Computed values

oxygen interstitial near the heterointerface of an amorphous ZrO$_{2}$ film on amorphous Al$_{2}$O$_{3}$ (4.4 Å into amorphous ZrO$_{2}$ from interface 2, bonded to 2 O + 1 Zr at charge +2 and to 3 Zr at charge -2) was studied in HSE06 (remark: one site in one model; a metastable level; includes a wider rearrangement of the stack; the defect moves or rebonds away from this site; its depth differs with its charge; this method missed its lab check), where its transition level above valence band of amorphous ZrO2 (-1/-2) equals 1.59 eV, its transition level below conduction band of amorphous ZrO2 (-1/-2) equals 3.47 eV, its transition level above valence band of amorphous Al2O3 (-1/-2) equals 1.21 eV and its transition level below conduction band of amorphous Al2O3 (-1/-2) equals 4.23 eV.